{"formula": "zirconium ditelluride", "sg": "P-3m1", "case": "neutral oxygen interstitial defect, 27-atom host supercell", "xc": "PBE", "density of electronic states g(E) within roughly 0.4 eV on either side of the Fermi level [states/eV per atom]": 0.326}
{"formula": "1T-titanium disulfide", "sg": "P-3m1", "case": "with +1.5% equibiaxial strain applied parallel to (0001)", "xc": "GFN1-xTB (tight binding)", "density of electronic states g(E) within roughly 0.4 eV on either side of the Fermi level [states/eV per atom]": 0.542}
{"formula": "intermetallic Ta2W2Mo", "sg": "I4mm", "case": "niobium substituting for tantalum (next to 4 Mo, 5 Ta and 5 W), 10% Nb doping, +3% biaxial strain in the (001) plane", "xc": "LDA", "density of electronic states g(E) within roughly 0.4 eV on either side of the Fermi level [states/eV per atom]": 0.585}
{"formula": "Ge2Si3C3Sn2", "sg": "P3m1", "case": "phosphorus substituting for carbon (site 1 of 3), 1 of 9 replaced", "xc": "LDA", "density of electronic states g(E) within roughly 0.4 eV on either side of the Fermi level [states/eV per atom]": 0.104}
{"formula": "MoNbCN", "sg": "P3m1", "xc": "PW91", "density of electronic states g(E) within roughly 0.4 eV on either side of the Fermi level [states/eV per atom]": 0.375}
{"formula": "niobium", "case": "neutral nitrogen interstitial defect, 32-atom host supercell", "xc": "rSCAN", "density of electronic states g(E) within roughly 0.4 eV on either side of the Fermi level [states/eV per atom]": 1.130}
{"formula": "TaNbC", "sg": "P3m1", "xc": "r²SCAN", "density of electronic states g(E) within roughly 0.4 eV on either side of the Fermi level [states/eV per atom]": 0.296}
{"formula": "Pt3SSe5", "sg": "R3", "case": "bismuth substituting for selenium (site 2 of 3), x_Bi = 5%", "xc": "LDA", "density of electronic states g(E) within roughly 0.4 eV on either side of the Fermi level [states/eV per atom]": 0.236}